## PbSe in I41/amd, #141
hybrid DFT (HSE06) results
theoretical minimum direct band gap: 1.11 eV
lab value: PbSe (rocksalt, Fm-3m): smallest direct gap 0.29 eV (300 K, direct)

## Au3Si4P4H in Cmc21
DFT (r2SCAN) results
ρ_calc: 5.63 g/cm³
decomposition energy (negative if stable): 27 meV atom⁻¹
atomization energy per atom: 3.92 eV per atom

## TiTaRe2 in R-3m, #166
DFT (r2SCAN) results
ρ_calc: 16.01 g/cm³
decomposition energy (negative if stable): 11 meV atom⁻¹
atomization energy per atom: 7.34 eV per atom
total density of states (TDOS) at EF: 0.47 per eV per atom

## Cs3AlBi2 in P21/c
r2SCAN+rVV10 results
modulus of elasticity in shear: 4 GPa
elastic modulus (E): 10 GPa